Task: estimate the DFT (r2SCAN) result for a threefold-coordinated Ge with two Si and one Ge neighbours and an unpaired dangling bond, near SiO2 on relaxed Si0.5Ge0.5(001) (1.4 Å into the Si0.5Ge0.5 from interface 1, total charge 0, reaction: Ge-H → bare Ge + H in a nearby bond) (remark: one path at one site in one model; the same calculation in HSE06 missed its lab check).
Answer: E_a (forward) 2.14 eV, reverse barrier 0.55 eV and total-energy change from initial to final state 1.59 eV

Q: What does DFT (r2SCAN) give for Si dangling bond back-bonded to two Si and one O near the interface of the HfO2/SiO2/Si(001) stack (0.6 Å into the Si from interface 1, the upper (001) face of Si against SiO2, total charge 0, reaction: Si• + H2O → Si-OH + H) (remark: one path at one site in one model; the released atom ends up bonded, not free; an end point may not be fully relaxed; not checked against measurements)?
A: The E_a (forward) is 2.00 eV, the reverse barrier is 0.67 eV and the total-energy change from initial to final state is 1.32 eV.